Task: estimate the HSE06 hybrid DFT result for an O vacancy near the HfO2-on-Si(001) interface after H addition to the defect (1.1 Å into amorphous HfO2 from interface 1, the upper Si(001) face against HfO2) (remark: one site in one model; a metastable level; includes a wider rearrangement of the stack; its depth differs with its charge; this method missed its lab check).
Answer: (0/-1) charge transition level above the Si VBM 0.59 eV

Task: estimate the PBEsol on HSE06 geometries result for the point defect Re(Al) in sapphire (aluminum(III) oxide) (charge +2, spin 1, about C1 symmetry, nucleus: O with 3 Al at 1.91 to 2.10 Å and 1 Re at 1.99 Å, 1.99 Å from the atom with the most spin).
Answer: ¹⁷O isotropic hyperfine coupling constant -1.04 MHz, anisotropic ¹⁷O hyperfine coupling constant b (A∥ = a + 2b) -3.70 MHz, electric quadrupole interaction constant eQV_zz/h of O-17 3.06 MHz and integrated spin magnetization in the atom's Voronoi volume 0.060 electrons

Task: estimate the DD-PBE0 on HSE06 geometries result for Cl on O's site next to Nb on Zr's site in monoclinic ZrO2 [P21/c] (charge 0, spin 1, on the O site with 3 Zr at a mean 2.09 Å, about C1 symmetry, nucleus: Zr with 6 O at 2.04 to 2.26 Å and 1 Cl at 2.62 Å, 3.6 Å from the atom with the most spin) (remark: not checked against measurements).
Answer: quadrupole interaction constant eQV_zz/h for zirconium-91 -38.0 MHz

Q: What does LAK on r2SCAN geometries give for an In atom (bonded to 5 O; to 6 O without the defect; 2.74 Å from the defect) at an O vacancy (charge +2; the missing O was bonded to 2 In and 2 Zn; nearest metals Zn at 2.4 Å, In at 2.6 Å, Zn at 2.6 Å, In at 2.7 Å and In at 3.3 Å) in amorphous In-Ga-Zn oxide (In:Ga:Zn = 5:1:3) (remark: such values missed their lab check, which had only other elements; a learned potential made the glass; includes a lasting rearrangement of the glass)?
A: The nuclear quadrupole interaction constant C_Q(¹¹⁵In) is -307 MHz.

Task: estimate the PBEsol ΔSCF on r2SCAN+rVV10 geometries result for an Al atom (in C2H6Al; bonded to 2 C, and to F and O of the surface) of reacted AlMe2Cl (split into C2H6Al (on F, O and Zn) and Cl (on Zn)) on fluorinated ZnO(10-10) surface of wurtzite, 11.9 F per nm² (areal coverage of 0.75 per square nanometer) (remark: its lab check passed, but had no case like this; the surface is metastable, as it has a lower form; its calibration, in a metal, may not carry over; other products may be lower).
Answer: binding energy Eb of the aluminum 2p3/2 level with respect to the vacuum level of the surface without adsorbates (calibrated to one measured line) 79.80 eV

Q: What does HISS give for interstitial H near the interface of amorphous Y2O3 on amorphous SiO2 (5.6 Å into the amorphous Y2O3 from interface 2, bonded to 1 O + 1 Y at charge +1, bonded to 4 Y at charge -2) (remark: one site in one model; the H stays a proton, with its electrons on the stack's own atoms; its depth differs with its charge; the same calculation in HSE06 missed its lab check)?
A: The defect effective U parameter centered on charge state 0 is -2.16 eV and the defect effective U parameter centered on charge state -1 is 3.79 eV.

Q: What does r2SCAN+rVV10 give for an AbbA BaaB bilayer of GaSe-type Ga2SeTe with an Te/Te interface, atomic planes Se-Ga-Ga-Te-Te-Ga-Ga-Se from the bottom (site order: bottom to top, uppercase = anion) (remark: not checked against measurements)?
A: The spacing of the atomic planes bounding the van der Waals gap is 3.596 Å, the interlayer shear frequency ωS in the rigid-layer model is 12.6 cm^-1 and the interlayer breathing mode of rigid layers is 22.8 cm^-1.

Task: estimate the LAK on r2SCAN geometries result for an O atom (bonded to 3 In; 2.64 Å from the defect) at interstitial H (charge +1; as a hydroxyl; nearest metals In at 2.4 Å, In at 2.6 Å, In at 2.7 Å, Ga at 2.8 Å and Ga at 2.8 Å) in amorphous In-Ga-Zn oxide (In:Ga:Zn = 4:1:1) (remark: such values missed their lab check; a learned potential made the glass; includes a lasting rearrangement of the glass).
Answer: ¹⁷O quadrupolar coupling constant C_Q 4.68 MHz